DFT results

According to DFT (PBEsol), trigonal Ti₂Fe₃Si (P-3m1) has a hole conductivity effective mass (directional harmonic mean) of 0.394 m0, a Hill-averaged shear modulus GH of 141.1 GPa, a Hill Young's modulus EH of 353.0 GPa, an ω_max(Γ) of the simulation cell of 341.7 cm-1, an E_mix (ref. FeSi and FeTi, both Pm-3m) of -151.1 meV atom⁻¹ and a Poisson's ratio (Voigt–Reuss–Hill average) of 0.251.
At the OFR2 level, monoclinic Cd₄BeMgSe₂Te₄ (C2) shows a hole conductivity effective mass (directional harmonic mean) of 0.271 m0 and an E_mix (ref. BeCd₂SeTe₂ and MgCd₂SeTe₂, both Imm2) of -8.923 meV atom⁻¹.
According to r2SCAN meta-GGA, InGaAlSb3 (Cmc21) has a hole conductivity effective mass (directional harmonic mean) of 0.120 m0.
At the r2SCAN meta-GGA level, tetragonal MgCaCs₂As₂ (P-4m2) (remark: doubtful) shows a hole conductivity effective mass (directional harmonic mean) of 1.903 m0.
At the DFT (PBEsol) level, monoclinic SnCdLi₂S₃Se (Cm) (remark: doubtful) shows a hole conductivity effective mass (directional harmonic mean) of 0.537 m0.
According to r²SCAN+rVV10, Mg2SiGeP4 (I-4) has a hole conductivity effective mass (directional harmonic mean) of 0.357 m0.
At the DFT-LDA level, trigonal SnBa₂Te₃ (P-3m1) shows a hole conductivity effective mass (directional harmonic mean) of 0.651 m0.
At the TASK level, monoclinic InAgSSe (Cc) shows a hole conductivity effective mass (directional harmonic mean) of 0.430 m0.
At the r2SCAN meta-GGA level, trigonal MgCa₂Te₃ (P-3m1) shows a hole conductivity effective mass (directional harmonic mean) of 0.374 m0.
At the PBEsol+SOC level, TiGeO4 (I-4m2) (+2.4% biaxial strain in the (001) plane) shows a hole conductivity effective mass (directional harmonic mean) of 1.709 m0.
According to DFT-LDA, trigonal PtSnZrS₆ (P3m1) has a hole conductivity effective mass (directional harmonic mean) of 1.298 m0.
According to DFT (PBEsol), K2BeO2 (I4/mmm) (remark: doubtful) has a hole conductivity effective mass (directional harmonic mean) of 2.441 m0.
At the DFT (PBEsol) level, orthorhombic Ga₆InP₇ (Imm2) shows a hole conductivity effective mass (directional harmonic mean) of 0.242 m0, a Hill-averaged shear modulus GH of 49.05 GPa, a Hill Young's modulus EH of 122.6 GPa, a Poisson's ratio (Voigt–Reuss–Hill average) of 0.250 and an empirical Vickers hardness estimate of 7.406 GPa.
According to vdW-DF-C09, trigonal Zn₂SrP₂ (P-3m1) (6 GPa) has a hole conductivity effective mass (directional harmonic mean) of 0.209 m0.
At the DFT (PBEsol) level, Na2AgTlBr6 (R3) (remark: doubtful) shows a hole conductivity effective mass (directional harmonic mean) of 1.051 m0.
According to DFT-LDA, rhombohedral HfGe₂Si₃N₈ (R-3m) has a hole conductivity effective mass (directional harmonic mean) of 0.522 m0.
According to SCAN+rVV10, tetragonal LiNaTe (P4₂/mmc) has a hole conductivity effective mass (directional harmonic mean) of 0.624 m0.
According to SOGGA, orthorhombic Sn₂F₃Br (Cmcm) has a hole conductivity effective mass (directional harmonic mean) of 0.781 m0.
According to PBEsol+U, rhombohedral WAl₆O₁₂ (R-3) (remark: doubtful) has a hole conductivity effective mass (directional harmonic mean) of 0.985 m0.
At the r2SCAN meta-GGA level, rhombohedral Ga₃InCd₂O₈ (R-3m) (remark: doubtful: two programs disagree under PBEsol) shows a hole conductivity effective mass (directional harmonic mean) of 2.611 m0.
At the r2SCAN meta-GGA level, orthorhombic Cd₂Mg₂SSe₂Te (Amm2) shows a hole conductivity effective mass (directional harmonic mean) of 0.415 m0, a Hill-averaged shear modulus GH of 16.10 GPa, a Hill Young's modulus EH of 43.45 GPa, a Poisson's ratio (Voigt–Reuss–Hill average) of 0.349 and a vL (polycrystal) of 4.002 km/s.
According to DFT (PBEsol), Al5N2PAs2 (Cm) has a hole conductivity effective mass (directional harmonic mean) of 0.422 m0.
According to vdW-DF2, orthorhombic TaGaO₄ (Cmmm) has a hole conductivity effective mass (directional harmonic mean) of 1.956 m0, a Hill-averaged shear modulus GH of 91.49 GPa, a Hill Young's modulus EH of 233.1 GPa, a Poisson's ratio (Voigt–Reuss–Hill average) of 0.274 and a vL (polycrystal) of 6.311 km/s.
At the DFT (PBEsol) level, triclinic ZnMg₅TeS₂Se₃ (P1) shows a hole conductivity effective mass (directional harmonic mean) of 0.598 m0, a Hill-averaged shear modulus GH of 16.17 GPa, a Hill Young's modulus EH of 43.78 GPa, an ω_max(Γ) of the simulation cell of 324.7 cm-1, an E_mix (ref. Mg₅ZnS₃Se₃ and Mg₅ZnTe₃Se₃, both R3) of 0.340 meV atom⁻¹ and a Poisson's ratio (Voigt–Reuss–Hill average) of 0.354.
According to rMS-RPBEl, rhombohedral CdGeIn₄O₈ (R3m) has a hole conductivity effective mass (directional harmonic mean) of 1.594 m0.
According to MVS, hexagonal TlBr₂I (P6₃/mmc) has a hole conductivity effective mass (directional harmonic mean) of 1.524 m0.
According to r²SCAN+SOC, rhombohedral MgRb₄P₂ (R-3m) has a hole conductivity effective mass (directional harmonic mean) of 2.450 m0.
At the r2SCAN meta-GGA level, orthorhombic HgCu₂SiS₂Se₂ (Fmm2) shows a hole conductivity effective mass (directional harmonic mean) of 0.390 m0.
At the DFT (PBEsol) level, monoclinic MgGeN₂O₈ (C2/m) (remark: doubtful) shows a hole conductivity effective mass (directional harmonic mean) of 1.998 m0.
At the optB88-vdW level, tetragonal Al₂InLi₃Te₆ (I-4) shows a hole conductivity effective mass (directional harmonic mean) of 0.424 m0.
At the DFT (PBEsol) level, Al2TaNbO8 (Imm2) shows a hole conductivity effective mass (directional harmonic mean) of 1.808 m0, a Hill-averaged shear modulus GH of 115.6 GPa, a Hill Young's modulus EH of 295.9 GPa, an ω_max(Γ) of the simulation cell of 859.5 cm-1, an E_mix (ref. AlNbO₄ and AlTaO₄, both I41md) of 0.095 meV atom⁻¹ and a Poisson's ratio (Voigt–Reuss–Hill average) of 0.280.
At the r2SCAN meta-GGA level, rhombohedral Zn₄CdO₅ (R3m) shows a hole conductivity effective mass (directional harmonic mean) of 0.517 m0.